DFT results

Crystal  System  Method  Remark  Result
Ru(0001), with a quarter layer of O in hcp hollows (2×2)  reaction Ru(EtCp)2 → C14H17Ru* + H* (by C-H scission, on the surface's metal atoms; Ru(EtCp)2 = bis(ethylcyclopentadienyl)ruthenium) at a full inhibitor layer of butanethiol (bound by BuSH → C4H9S* + ½ H2; 5.7 per nm²), less one molecule per cell,, 1.76 nm² cell  rev-vdW-DF2//r2SCAN+rVV10  not checked against measurements; an unconfirmed saddle; the reference layer relaxed to a lower form  transition-state energy (relative to the separated reactants) 1.39 eV; activation barrier (from the adsorbed state) 1.94 eV; shift of the transition-state energy by the inhibitor (inhibited less uninhibited surface, each at its best site) 2.20 eV
amorphous HfO2 with 6.7 F per nm²  reaction [C4H9S]* + MoO2Cl2 → Cl* + [C4H9S]MoO2Cl at a full inhibitor layer of butanethiol (bound by BuSH + F* → C4H9S* + HF; 4.2 per nm²), less one molecule per cell,, 1.19 nm² cell, gas at 10 Pa  transition-state theory on r2SCAN+rVV10  not checked against measurements; from a constrained structure, not a true saddle; one patch of a glass that a learned potential made; the slab has a lower form; the true top may be higher; with estimated vibrations  Arrhenius activation energy of the reaction from the adsorbed state (400 °C) 0.83 eV; log10 of the prefactor of the reaction from the adsorbed state in s⁻¹ (400 °C) 13.2; log10 of the rate constant of the reaction from the adsorbed state in s⁻¹ (400 °C) 7.0; log10 of the reaction probability per collision (400 °C) -3.2
amorphous MoO3 with 4.1 OH per nm² (a model of molybdenum's native oxide), carrying the product of Ru(chd)(CO)3 → Ru(chd)(CO)2* + CO  H2 adsorbed, 1.46 nm² supercell  optB88-vdW//r2SCAN+rVV10  not checked against measurements; one patch of a glass that a learned potential made; the precursor's own reaction is doubtful  molecular adsorption energy (negative if bound) -0.09 eV
amorphous WO3 with 4.1 OH per nm² (a model of tungsten's native oxide), carrying the product of O-H* + Mo(cht)(CO)3 → O-Mo(CO)3(cht·H)*  reaction Mo(CO)3(cht·H)* + H2 → MoH(CO)3(cht·H)* + H* (with that H on an atom that held the fragment), 1.46 nm² supercell  HSE06-D3(BJ)//r2SCAN+rVV10  not checked against measurements; a lower path may exist; an unconfirmed saddle; one patch of a glass that a learned potential made; the precursor's own reaction is doubtful  activation barrier (from the adsorbed state) 1.08 eV; transition-state energy (relative to the separated reactants) 0.96 eV
OH-covered Cu2O(100) (5.6 bridging OH per nm²), a model for native Cu oxide  reaction O-H* + HfCl4 → O-HfCl3* + HCl at a full inhibitor layer of bis(dimethylamino)dimethylsilane (bound by SiMe2(NMe2)2 + H* → SiC4H12N* + C2H7N; 1.4 per nm²), less one molecule per cell,, A = 1.43 nm², P = 10 Pa  transition-state theory on rev-vdW-DF2//r2SCAN+rVV10  not checked against measurements; from a constrained structure, not a true saddle; the true top may be higher; with estimated vibrations  log10 of the net rate per site in s⁻¹, ignoring competing reactions (150 °C) 4.2; log10 of the net rate per site in s⁻¹, ignoring competing reactions (250 °C) 4.1; log10 of the net rate per site in s⁻¹, ignoring competing reactions (350 °C) 4.1
bare TiN(100)  reaction MoCl5 → MoCl4* + Cl* at a full inhibitor layer of benzoic acid (bound by PhCOOH → C7H5O2* + ½ H2; 5.6 per nm²), less one molecule per cell,, 1.78 nm² cell, gas at 10 Pa  transition-state theory on rev-vdW-DF2//r2SCAN+rVV10  not checked against measurements; each molecule is taken to wait as the bound ion; from a constrained structure, not a true saddle; the top may be a constrained point on the way into the layer; with estimated vibrations  log10 of the reverse rate constant in s⁻¹ (400 °C) -9.0; log10 of the reaction probability per collision (400 °C) -20.2
a-Al2O3 (7.2 OH/nm²)  reaction O-H* + MoCl5 → O-MoCl4* + HCl at a full inhibitor layer of FC6H4NH2 (bound by FC6H4NH2 + OH* → C6H5NF* + H2O; 3.6 per nm²), less one molecule per cell,, 1.11 nm² supercell  rev-vdW-DF2//r2SCAN+rVV10  not checked against measurements; one patch of a glass that a learned potential made; other bonds change too; the slab has a lower form  reaction energy (from the separated reactants to the adsorbed products) -0.66 eV; reaction energy (from the separated reactants to the separated products) -0.69 eV
β-Si3N4(0001) with 6.0 Si-H and 6.0 NH per nm²  (cyclopentadienyl)tris(dimethylamido)hafnium adsorbed, 1.50 nm² cell, gas at 10 Pa  transition-state theory on ωB97M-V//r2SCAN+rVV10  not checked against measurements  log10 of the equilibrium fractional coverage by the intact molecule, ignoring reactions (250 °C) -6.8
bare Rh(111)  tetrakis(dimethylamido)hafnium adsorbed on a full inhibitor layer of butanethiol (bound by BuSH → C4H9S* + ½ H2; 7.0 per nm²), 0.99 nm² cell  transition-state theory on optB88-vdW//r2SCAN+rVV10  not checked against measurements; its electronic state is in doubt; r2SCAN+rVV10's magnetism here may be an artefact; with estimated vibrations  log10 of the rate constant of molecular desorption in s⁻¹ (150 °C) 11.6
bare molybdenum(110)  MoO2Cl2 adsorbed on a full inhibitor layer of octylphosphonic acid (bound by OctPO3H2 → PC8H18O3* + ½ H2; 5.9 per nm²), less one molecule per cell,, 1.54 nm² supercell  optB88-vdW//r2SCAN+rVV10  not checked against measurements; it binds more strongly between the inhibitors; the reference layer relaxed to a lower form  molecular adsorption energy (negative if bound) -0.98 eV
bare tungsten(110)  reaction [C5H14NSi]* + Si(OH)(OtBu)3 → OH* + [C5H14NSi]Si(OtBu)3* (Si(OH)(OtBu)3 = tris(tert-butoxy)(hydroxy)silane) at a full inhibitor layer of (dimethylamino)trimethylsilane (bound by SiMe3(NMe2) → SiC5H14N* + ½ H2; 2.0 per nm²), A = 1.48 nm², P = 10 Pa  transition-state theory on optB88-vdW//r2SCAN+rVV10  not checked against measurements; from a constrained structure, not a true saddle; with estimated vibrations  log10 of the rate constant of the reaction from the adsorbed state in s⁻¹ (250 °C) -31.2
bare β-Mo2N(001)  HfCl4 adsorbed, 1.44 nm² cell  transition-state theory on rev-vdW-DF2//r2SCAN+rVV10  not checked against measurements; its electronic state is in doubt; r2SCAN+rVV10's magnetism here may be an artefact; the slab has a lower form  Arrhenius activation energy of molecular desorption (250 °C) 3.43 eV; log10 of the rate constant of molecular desorption in s⁻¹ (150 °C) -22.4; log10 of the rate constant of molecular desorption in s⁻¹ (250 °C) -14.5; log10 of the rate constant of molecular desorption in s⁻¹ (350 °C) -9.3; log10 of the rate constant of molecular desorption in s⁻¹ (450 °C) -5.5
a-SiO2 (4.1 OH/nm²)  bis(ethylcyclopentadienyl)ruthenium adsorbed on a full inhibitor layer of phenol (bound by phenol + OH* → C6H5O* + H2O; 4.1 per nm²), 1.45 nm² supercell  transition-state theory on r2SCAN+rVV10  not checked against measurements; one patch of a glass that a learned potential made; the slab has a lower form; with estimated vibrations  Arrhenius activation energy of molecular desorption (250 °C) 0.80 eV; log10 of the prefactor of molecular desorption in s⁻¹ (250 °C) 18.2; log10 of the rate constant of molecular desorption in s⁻¹ (150 °C) 8.7; log10 of the rate constant of molecular desorption in s⁻¹ (250 °C) 10.5; log10 of the rate constant of molecular desorption in s⁻¹ (350 °C) 11.7
bare copper(111)  reaction [C2H5S]* + HfCl4 → Cl* + [C2H5S]HfCl3 at a full inhibitor layer of diethyl disulfide (bound by Et2S2 → 2 C2H5S*; 2.7 per nm²), A = 1.48 nm², P = 10 Pa  transition-state theory on r2SCAN+rVV10  not checked against measurements; from a constrained structure, not a true saddle; the products lie above the transition state; the top may be a constrained point on the way into the layer; with estimated vibrations  Arrhenius activation energy of the reaction from the adsorbed state (250 °C) 0.40 eV; log10 of the prefactor of the reaction from the adsorbed state in s⁻¹ (250 °C) 12.4; log10 of the rate constant of the reaction from the adsorbed state in s⁻¹ (250 °C) 8.5; log10 of the reaction probability per collision (250 °C) -4.9
wurtzite CoO(0001) with 5.7 bridging OH per nm² (a model of cobalt's native oxide)  reaction C6H11O* + H2O → C6H12O + OH* at a full inhibitor layer of 3-hexyne (bound by hexyne + H* → C6H11*; 2.8 per nm²), 1.40 nm² cell, gas at 10 Pa  transition-state theory on r2SCAN+rVV10  this method missed its lab check on layers' densities and losses; a higher saddle may lie on the way; includes a rearrangement of the surface; the top comes before the co-reactant splits  log10 of the net rate per site in s⁻¹, ignoring competing reactions (150 °C) -4.2; log10 of the net rate per site in s⁻¹, ignoring competing reactions (250 °C) -3.3; log10 of the net rate per site in s⁻¹, ignoring competing reactions (350 °C) -2.6; log10 of the net rate per site in s⁻¹, ignoring competing reactions (450 °C) -2.1
a-Si2N2O (NH2: 1.7 nm⁻², OH: 3.4 nm⁻², NH: 3.4 nm⁻²)  reaction O-H* + Hf(NMe2)4 → O-Hf(NMe2)3* + HNMe2 (Hf(NMe2)4 = tetrakis(dimethylamido)hafnium) at a full inhibitor layer of (dimethylamino)trimethylsilane (bound by SiMe3(NMe2) + H* → SiC3H9* + C2H7N; 2.5 per nm²), 1.18 nm² supercell  rev-vdW-DF2//r2SCAN+rVV10  not checked against measurements; from a constrained structure, not a true saddle; its edge-sharing tetrahedra may be unusually reactive; one patch of a glass that a learned potential made; the slab has a lower form  transition-state energy (relative to the separated reactants) 3.75 eV; activation barrier (from the adsorbed state) 4.30 eV; shift of the transition-state energy by the inhibitor (inhibited less uninhibited surface, each at its best site) 4.89 eV
disordered RuO2 layer on Ru(0001), with 3.8 OH per nm² (a model of ruthenium's native oxide)  3-hexyne adsorbed, 1.57 nm² cell  transition-state theory on rev-vdW-DF2//r2SCAN+rVV10  not checked against measurements; its electronic state is in doubt; one patch of a glass that a learned potential made  Arrhenius activation energy of molecular desorption (250 °C) 0.92 eV; log10 of the rate constant of molecular desorption in s⁻¹ (150 °C) 8.0; log10 of the rate constant of molecular desorption in s⁻¹ (250 °C) 10.1; log10 of the rate constant of molecular desorption in s⁻¹ (350 °C) 11.5; log10 of the rate constant of molecular desorption in s⁻¹ (450 °C) 12.5
bare cobalt(0001)  H2 adsorbed on a full inhibitor layer of acetic acid (bound by AcOH → C2H3O2* + ½ H2; 6.8 per nm²), A = 1.47 nm², P = 10 Pa  transition-state theory on rev-vdW-DF2//r2SCAN+rVV10  r2SCAN+rVV10 missed its lab check on layers' densities and losses; includes a rearrangement of the surface  log10 of the equilibrium fractional coverage by the intact molecule, ignoring reactions (250 °C) -11.9
bare TiC(100) slab  reaction [C4H9S]* + Hf(NMe2)4 → NMe2* + [C4H9S]Hf(NMe2)3 (Hf(NMe2)4 = tetrakis(dimethylamido)hafnium) at a full inhibitor layer of butanethiol (bound by BuSH → C4H9S* + H*; 2.5 per nm²), less one molecule per cell,, A = 1.21 nm², P = 10 Pa  transition-state theory on optB88-vdW//r2SCAN+rVV10  not checked against measurements; the separated products may be too high; with estimated vibrations  Arrhenius activation energy of desorption of the gaseous product (250 °C) 1.82 eV; log10 of the rate constant of desorption of the gaseous product in s⁻¹ (250 °C) 4.3
bare NiAl(110) slab  reaction MoOCl4 → MoOCl3* + Cl*, 0.92 nm² supercell  rev-vdW-DF2//r2SCAN+rVV10  not checked against measurements  reaction energy (from the separated reactants to the adsorbed products) -3.03 eV
hydroxylated monoclinic ZrO2(-111), with 4.5 bridging OH per nm²  HfCl4 adsorbed on a full inhibitor layer of acetic acid (bound by AcOH + OH* → C2H3O2* + H2O; 4.5 per nm²), less one molecule per cell,, 1.33 nm² cell  transition-state theory on HSE06-D3(BJ)//r2SCAN+rVV10  not checked against measurements; with estimated vibrations  Arrhenius activation energy of molecular desorption (250 °C) 2.40 eV; log10 of the rate constant of molecular desorption in s⁻¹ (150 °C) -11.4; log10 of the rate constant of molecular desorption in s⁻¹ (250 °C) -5.9; log10 of the rate constant of molecular desorption in s⁻¹ (350 °C) -2.2
hydroxylated wz-ZnO(0001) slab with a bridging OH surface density of 5.6 nm⁻²  reaction C3H9OSi* + H* → C3H10OSi at a full inhibitor layer of (dimethylamino)trimethylsilane (bound by SiMe3(NMe2) + H* → SiC3H9* + C2H7N; 2.8 per nm²), 1.44 nm² supercell  rev-vdW-DF2//r2SCAN+rVV10  r2SCAN+rVV10 missed its lab check on layers' densities and losses; the polar slab has an unscreened field  reaction energy (to the adsorbed products) 0.95 eV; reaction energy (to the separated products) 2.33 eV; desorption energy of the gaseous product 1.37 eV
amorphous Ta2O5 with 4.7 OH per nm², carrying the product of O-H* + MoO2(acac)2 → O-MoO2(acac)* + Hacac  H2 adsorbed, 1.27 nm² cell  optB88-vdW//r2SCAN+rVV10  not checked against measurements; one patch of a glass that a learned potential made; the precursor's own reaction is doubtful; the reference surface relaxed to a lower form; the slab has a lower form  molecular adsorption energy (negative if bound) -0.14 eV